PdLi2 (space group P6/mmm)
functional: DFT-r2SCAN
interband ε2 (3 eV): 8.9
interband ε2 (5 eV): 2.3

GaRh2Sr (space group R-3m)
functional: DFT-r2SCAN
interband ε2 (3 eV): 7.6
interband ε2 (5 eV): 5.5

NiMnLaC2 (space group I-4m2)
functional: DFT-r2SCAN
interband ε2 (3 eV): 8.0
interband ε2 (5 eV): 8.9

KAu5 (space group P6/mmm)
functional: DFT-r2SCAN
interband ε2 (0.5 eV): 44
interband ε2 (0.75 eV): 11
interband ε2 (1 eV): 6.1
interband ε2 (1.25 eV): 5.6
interband ε2 (1.5 eV): 6.3
interband ε2 (2 eV): 8.0

La2Au3ZnSn4 (space group P-4m2)
functional: DFT-r2SCAN
interband ε2 (3 eV): 15
interband ε2 (5 eV): 6.3

CoPtTe4 (space group C2/m)
functional: r2SCAN+rVV10
interband ε2 (0.5 eV): 20
interband ε2 (0.75 eV): 24
interband ε2 (1 eV): 27
interband ε2 (1.25 eV): 29
interband ε2 (1.5 eV): 29
interband ε2 (2 eV): 23

MoNi2Pt6 (space group C2/m)
functional: DFT-r2SCAN
interband ε2 (0.5 eV): 164
interband ε2 (0.75 eV): 123
interband ε2 (1 eV): 89
interband ε2 (1.25 eV): 65
interband ε2 (1.5 eV): 55
interband ε2 (2 eV): 34

Zn2Pd6As (space group P42/mnm)
functional: DFT-r2SCAN
interband ε2 (0.5 eV): 89
interband ε2 (0.75 eV): 50
interband ε2 (1 eV): 27
interband ε2 (1.25 eV): 22
interband ε2 (1.5 eV): 21
interband ε2 (2 eV): 18

Ba3Pd2Sn3 (space group Cmcm)
functional: DFT-r2SCAN
interband ε2 (3 eV): 9.4
interband ε2 (5 eV): 5.1

Mg2Pd3P (space group R-3m)
functional: DFT-r2SCAN
interband ε2 (3 eV): 9.4
interband ε2 (5 eV): 5.4

AlNi2Y (space group Pmmn)
functional: DFT-r2SCAN
interband ε2 (0.5 eV): 69
interband ε2 (0.75 eV): 45
interband ε2 (1 eV): 33
interband ε2 (1.25 eV): 26
interband ε2 (1.5 eV): 22
interband ε2 (2 eV): 15

Ga4Ag2YCa (space group Amm2)
functional: DFT-r2SCAN
interband ε2 (3 eV): 14
interband ε2 (5 eV): 6.0

GaCu2Y (space group P63/mmc)
functional: DFT-r2SCAN
interband ε2 (0.5 eV): 58
interband ε2 (0.75 eV): 32
interband ε2 (1 eV): 25
interband ε2 (1.25 eV): 15
interband ε2 (1.5 eV): 8.0
interband ε2 (2 eV): 13

CoAgTe4 (space group C2/m)
functional: r2SCAN+rVV10
interband ε2 (0.5 eV): 21
interband ε2 (0.75 eV): 25
interband ε2 (1 eV): 43
interband ε2 (1.25 eV): 38
interband ε2 (1.5 eV): 38
interband ε2 (2 eV): 26

RuCoTiSi (space group F-43m)
functional: DFT-r2SCAN
interband ε2 (3 eV): 25
interband ε2 (5 eV): 13

GaRuV6 (space group Pm-3)
functional: DFT-r2SCAN
interband ε2 (0.5 eV): 106
interband ε2 (0.75 eV): 83
interband ε2 (1 eV): 70
interband ε2 (1.25 eV): 61
interband ε2 (1.5 eV): 46
interband ε2 (2 eV): 29